| Crystal | Method | Remark | Result |
|---|---|---|---|
| conversion of surface-bound N(CH₃)₂ and CH₃OH into surface-bound HN(CH₃)₂ and CH₃O on Mo(110) | harmonic transition-state theory on r2SCAN+rVV10//rev-vdW-DF2 | the same calculation in rev-vdW-DF2 missed its lab check on barriers | log10 of the forward reaction rate per site in s⁻¹ at unit coverages and 200 °C 7.3; log10 of the forward reaction rate per site in s⁻¹ at unit coverages and 300 °C 8.2; log10 of the forward reaction rate per site in s⁻¹ at unit coverages and 400 °C 8.8; base-10 logarithm of the per-site reverse rate constant in s⁻¹ at 300 °C and unit coverages 1.7 |
| elementary step CH₃C(C)OH* + * → CH₃CC* + OH* on Ru(0001) | harmonic transition-state theory on optB88-vdW//rev-vdW-DF2 | the same calculation in rev-vdW-DF2 missed its lab check on barriers | lg(k_fwd/s⁻¹) at 200 °C 7.0; lg(k_fwd/s⁻¹) at 300 °C 8.0; lg(k_fwd/s⁻¹) at 400 °C 8.7; base-10 logarithm of the per-site reverse rate constant in s⁻¹ at 300 °C and unit coverages 3.9 |